{"formula": "UCdO4", "sg": "R-3m, rhombohedral", "xc": "DD-RSH-CAM", "calculated direct gap Eg,dir [eV]": 4.750}
{"formula": "mercurous bromide", "sg": "I4/mmm, tetragonal", "xc": "r2SCAN+rVV10", "electron band mass [m0]": 0.35}
{"formula": "WMoSSe3", "sg": "Pm, monoclinic", "case": "ε = +1.6% along [010], all other strain components zero", "xc": "r2SCAN+D3(BJ)", "remark": "doubtful", "electron band mass [m0]": 0.71}
{"formula": "Pd5AuSn3", "sg": "P63/mcm", "case": "at 7.5 GPa", "xc": "r²SCAN", "ΔV/V0 [%]": -4.422}